* Ba2CaMgZn2Se6 [C2/m, #12]: rev-vdW-DF2 (remark: doubtful: it includes the strain energy of another functional's geometry) mixing enthalpy with respect to Cmcm BaCaZnSe3 and Cmcm BaMgZnSe3 0.222 meV/atom